DFT results

Compound & Symmetry & Case & Functional & CRTA Seebeck coefficient α at a p-type doping level of 10²¹ cm⁻³ and 600 K [μV K⁻¹] & Hole conductivity effective mass at p = 10²¹ cm⁻³ and 600 K [m_e] & N$_v$*K* (p = 10²¹ cm⁻³, T = 600 K) & p-type PF_max (600 K, τ = 10 fs) [μW/(cm K²)] & Maximum p-type power factor along the best axis at 600 K (τ = 10 fs) [μW/(cm K²)] & Thermoelectric power factor (PF) anisotropy ratio, best/worst axis, with hole doping optimised for the best axis (T = 600 K) \\
\hline
Tl$_9$BiTe$_6$ & I4/m & temperature: 600, bands: hse06, doping: 21 & Boltzmann transport at a constant relaxation time (r2SCAN's bands fitted to HSE06's, with spin-orbit coupling) & 56 & 0.71 & 1.6 & 29.9 & 40.0 & 1.7 \\